First-principles data

Zr(cyclo[C(CH2)CHCHCHCH]) adsorbed on Al-terminated D023-ZrAl3(110) was studied in rev-vdW-DF2, where its shortest bond from adsorbate Zr to surface Al equals 2.77 Å, its shortest bond from adsorbate C to surface Al equals 2.40 Å, its longest Zr-C bond length within the adsorbate equals 2.62 Å and its longest C-C bond length within the adsorbate equals 1.45 Å.